Computed values

At the DFT (r2SCAN) level, an isolated Si solute atom in rock-salt niobium carbide (space group Fm-3m) (remark: it replaces Nb) shows a solution energy referenced to the solute chemical potential at saturation of 2.70 eV and a solute-induced volume change of -4.4 Å³ per solute atom.

At the DFT (r2SCAN) level, a dilute Al solute in Mn2CoSn (space group Imm2) (remark: it replaces Sn) shows a solution energy referenced to the solute chemical potential at saturation of -0.25 eV and a solute-induced volume change of -7.6 Å³ per solute atom.